First-principles data

triclinic K4ZnSi2O7 [No. 2] by r²SCAN → distance between the nearest silicon and oxygen atoms 1.60 angstrom, distance between the nearest zinc and oxygen atoms 1.99 angstrom, distance between the nearest potassium and oxygen atoms 2.66 angstrom
orthorhombic KMoO2(AsO4) [No. 62] by r²SCAN → distance between the nearest arsenic and oxygen atoms 1.68 angstrom, distance between the nearest molybdenum and oxygen atoms 1.70 angstrom, distance between the nearest potassium and oxygen atoms 2.62 angstrom